Calculated properties

amorphous phase of In-Ga-Zn-O with 2:1:3 cation stoichiometry, O atom (neighbours Ga at 1.89 Å (which has 4 O), Zn at 2.07 Å (5 O), Zn at 2.09 Å (4 O), In at 2.20 Å (6 O)), quenched, defect-free, sample ID 5, 1 eV broadening applied, energy calibrant: measured ZnO peak; r2SCAN with half a core hole (remark: such values missed their lab check; a learned potential made the glass); onset of the O K-edge absorption (where the cross-section reaches 0.25 Mb) 532.40 eV; centroid of the O K-edge absorption (over 528 to 548 eV) 538.95 eV; peak energy of the O K-edge absorption (1st of 2 peaks) 534.6 eV; peak energy of the O K-edge absorption (2nd of 2 peaks) 537.5 eV
gaseous SrI, name: strontium monoiodide; binary-encounter-Bethe (BEB) theory on Hartree-Fock orbitals with an ωB97M-V threshold (remark: this method missed its lab check); peak total electron-impact ionization cross section 12.0 Å²
InGaZnO4 (amorphous), O atom (bonded to 1 In, 1 Ga and 1 Zn; 3.99 Å from the defect) at an O vacancy with one H 4.1 Å away (charge -1; as H on metal; the missing O was bonded to 2 Ga and 1 Zn; the metals nearest to the vacant site are In at 2.0 Å, In at 2.1 Å, In at 2.4 Å, Ga at 2.8 Å and Ga at 3.5 Å); r2SCAN (remark: not checked against measurements; a learned potential made the glass; it may ionize in a larger cell; metals trap two of the electrons, and in HSE06 such forms are almost never as stable as charge +1; without the cell's charged background, about 0.2 eV higher per unit of positive charge; with the core hole its sign may differ); initial-state O 1s binding-energy shift (relative to its element's mean in the defect-free film) -0.33 eV; initial-state O 1s binding-energy shift (relative to the same atom without the defect) -0.10 eV
AlSb (space group F-43m), Ge-on-Al substitution (Ge_Al), defect charge -1, off-center Ge resembling an interstitial next to a vacancy, scattering by free carriers excluded, 1e20 defects per cm³; r2SCAN + T-matrix and Boltzmann transport (remark: this method missed its lab check on dopants that give free carriers; the defect's scattering is probably a little low); lattice thermal conductivity at 200 K 24.1 W/(m K); lattice thermal conductivity at 400 K 15.0 W/(m K); lattice thermal conductivity at 600 K 11.2 W/(m K)
alpha-Al2O3, Zn–vacancy defect pair (Zn_Al–V_O), charge +2, spin 1/2, about C1 symmetry, nucleus: O with 4 Al at 1.86 to 1.98 Å, 5.9 Å from the atom with the most spin; HSE06; isotropic ¹⁷O hyperfine coupling a -4.20 MHz; axial ¹⁷O hyperfine coupling b (A∥ = a + 2b) -4.75 MHz; quadrupole coupling eQVzz/h of ¹⁷O 2.30 MHz; field-gradient asymmetry η 0.38; net spin on the atom (in its Voronoi cell) 0.027 electrons; net s spin on the atom (in its PAW sphere) 0.001 electrons
Rh (space group Fm-3m), (111) cleavage through a layer of interstitial C, C coverage 4.0 atoms nm⁻² or 1 per 4 primitive 1×1 cells, no net cell charge, cleavage through a 2.19 Å interlayer gap; r2SCAN (remark: not checked against measurements; r2SCAN probably overstates the clean faces' magnetism); change in the rigid work of separation per C atom (from the pure crystal's) -0.39 eV; peak traction (in rigid separation) 34.7 GPa; relative change in the peak traction (from the pure crystal's) 0.5 %
the aqueous conversion of [NbO(H2PO4)2(OH)(H2O)2] (distorted octahedral, singlet, ligand bound by 2 phosphoryl O, protonated at phosphoryl O ×4) to [NbO(H2PO4)(H3PO4)(OH)2(H2O)] (octahedral, singlet, ligand bound by 2 phosphoryl O, protonated at phosphoryl O ×5), balanced by liquid water; ligand, in any protonation state: phosphate; ωB97M-V/SMD//B3LYP-D4 with no outer waters (remark: not checked against measurements); standard Gibbs energy change at 25 °C 3.8 kJ/mol
GaAs (space group F-43m), B_Ga at the As core of the 30° Shockley partial dislocation, Burgers vector 1/6⟨112⟩, line along ⟨110⟩, glide plane (111), core structure: glide set, with its core atoms paired along the line, one defect per 16.0 Å of line; dielectric-dependent r2SCAN hybrid on r2SCAN geometries (remark: the same calculation in r2SCAN missed its lab check in Si); binding energy to the dislocation (positive if they attract, charge 0) 0.32 eV
layer of adsorbed NH3 on the Al/Cu-terminated (101) facet of θ-CuAl2, 1.41 nm² surface supercell; r2SCAN+rVV10//rev-vdW-DF2 (remark: not checked against measurements); mean adsorption energy per adsorbate (negative if bound) (0.7 per nm²) -1.02 eV; mean adsorption energy per adsorbate (negative if bound) (2.8 per nm²) -0.84 eV; mean adsorption energy per adsorbate (negative if bound) (4.3 per nm²) -0.77 eV; mean adsorption energy per adsorbate (negative if bound) (5.7 per nm²) -0.61 eV; mean adsorption energy per adsorbate (negative if bound) (6.4 per nm²) -0.52 eV
beta-Ga2O3, vanadium-on-Ga substitution, Ga(oct) site, q = +2, N_def = 1×10²⁶ m⁻³, no scattering by free electrons or holes, cell edges a > c > b; PBEsol (partly with r2SCAN force constants) + T-matrix and Boltzmann transport (remark: the same calculation in r2SCAN missed its lab check on dopants that give free carriers; the defect's scattering is probably a little low; the change in the bonds probably reaches beyond the atoms calculated); lattice thermal conductivity at 300 K (along a) 10.6 W/(m K); lattice thermal conductivity at 300 K (along b) 16.5 W/(m K); lattice thermal conductivity at 300 K (perpendicular to a and b) 13.7 W/(m K)
a single Os adatom on W(110); r2SCAN+rVV10 (remark: this method missed its lab check on barriers); hopping diffusion barrier in the easiest direction 1.047 eV
Ni3Si (space group Pm-3m), vacancy-assisted Nb migration, substituting for Ni, as a complex with a vacant Ni site; r2SCAN; Bader charge of Nb (in the lowest state) 1.19 e; magnetic moment of Nb (in the lowest state) 0 μB; relaxation volume (in the lowest state) 5.8 Å³; shortest Nb-Ni distance (in the lowest state) 2.43 Å; shortest Nb-Si distance (in the lowest state) 2.56 Å
Al3Hf (space group I4/mmm), 0.2 at.% excess Hf, D022 structure; PBEsol + dilute-defect thermodynamics (remark: the same calculation in r2SCAN missed its lab check on diffusion in compounds); effective activation energy at 300 °C of diffusion by the Al vacancy, formation plus migration (along c) 3.13 eV; effective activation energy at 300 °C of diffusion by the Al antisite-vacancy pair, formation plus migration (along c) 9.95 eV; effective activation energy at 300 °C of diffusion by the Hf antisite-vacancy pair, formation plus migration (along c) 3.32 eV; effective activation energy at 300 °C of diffusion by the Al interstitial, formation plus migration (along c) 2.73 eV
C (space group Fd-3m), Ge–S defect pair (Ge_C–S_C), charge -1, spin 1/2, about Cs symmetry, nucleus: C with 4 C at 1.53 to 1.55 Å, 2.36 Å from the atom with the most spin, mean of 2 alike; PBEsol on HSE06 geometries; isotropic ¹³C hyperfine coupling a 23.8 MHz; axial ¹³C hyperfine coupling b (A∥ = a + 2b) 0.93 MHz; net spin on the atom (in its Voronoi cell) 0.017 electrons
Si(100)-(2×1), with one Br on each dimer atom, one impact of a neutral 35 eV Ar atom, incident along the normal, aimed at a point 0.1 Å from the highest atom, which is Br, on a line that passes 0.10 Å from Br 2.1 Å above the top and 0.70 Å from Si at the top, slab at 0 K, depths below the host's highest atom, negative above it; r2SCAN molecular dynamics (remark: one trajectory, not a mean); distance from the projectile to its nearest atom (at 1 fs) 3.88 Å; distance from the projectile to its nearest atom (at 6 fs) 3.23 Å; distance from the projectile to its nearest atom (at 11 fs) 2.58 Å; distance from the projectile to its nearest atom (at 16.2 fs) 1.95 Å; distance from the projectile to its nearest atom (at 23.7 fs) 1.46 Å; distance from the projectile to its nearest atom (at 26.3 fs) 1.59 Å
monoclinic (P21/c) HfO2 with Mg on 3.12% of the cation sites and Ta on 6.25% of the cation sites, stress-free, one quasi-random Hf29Ta2MgO64 cell; r2SCAN+rVV10; mean Born effective charge of Ta 6.17 e; mean Born effective charge of Hf 5.15 e; mean Born effective charge of Mg 2.38 e; mean Born effective charge of O -2.56 e